Computed values

PBEsol predicts that Ca2TeS (R3m) (temperature: 300, grain: 20) has a lattice thermal conductivity in its best direction at 300 K by the Boltzmann equation in PBEsol of 2.45 W/(m K), a mean lattice thermal conductivity with one isotope of each element at 300 K by the Boltzmann equation in PBEsol of 1.91 W/(m K), a share of the heat-carrying phonons' scattering that is by four-phonon collisions at 300 K by the Boltzmann equation in PBEsol of 13.1 %, a free path beyond which half of the heat is carried at 300 K by the Boltzmann equation in PBEsol of 8.0 nm, a lattice thermal conductivity along a at 300 K by the Boltzmann equation in PBEsol of 2.45 W/(m K) and a lattice thermal conductivity along b at 300 K by the Boltzmann equation in PBEsol of 2.45 W/(m K).
r2SCAN predicts that CaPtGe (Pnma) has an energy of formation of -0.98 eV/atom.
r2SCAN predicts that In<sub>3</sub>O<sub>4</sub> (Fd-3m) has an energy of formation of -1.65 eV/atom.
r2SCAN predicts that Ca<sub>5</sub>CdO<sub>6</sub> (C2/m) has an energy of formation of -2.90 eV/atom.
r2SCAN, from the optical spectrum gives ScNiBC (P4/nmm) a plasma energy of the free electrons of 2.88 eV.
r2SCAN gives the (114) surface of Ba2Mg3Si4 (C2/m) a surface energy of 0.75 J/m2.
r2SCAN gives Ta<sub>2</sub>ZnGa<sub>2</sub>Al<sub>3</sub> (P-4m2) an energy of formation of -0.26 eV/atom.
r2SCAN+rVV10 gives Nb<sub>4</sub>NiGe (P4/mcc) a volume of 16.2 Å³/atom.
r2SCAN predicts that Mg<sub>2</sub>Zn<sub>3</sub>SeS<sub>4</sub> (I-4m2) has a hydrostatic piezoelectric coefficient of 0.0 pC/N, a largest piezoelectric shear coefficient of 7.4 pC/N, a largest coupling of a shear thickness vibration of 2.6 % and a sensing figure of a clamped film of 3.7 GV/m.
r2SCAN predicts that ScAl<sub>2</sub>B<sub>6</sub> (Pbam) (species: O2) has an energy given off on taking up O2 of 10.97 eV per molecule and a mass that the first step takes up as O2 of 4.4 %.
an optimally tuned hybrid (PBE-based, with a spin-orbit correction) predicts that Mg2CdTe3 (Cc) has a computed excess of the least direct gap over the band gap, by the optimally tuned hybrid of 0.00 eV.
HSE06 predicts that V<sub>2</sub>Sb<sub>24</sub>O<sub>41</sub> (P222) has a computed band gap of 2.96 eV.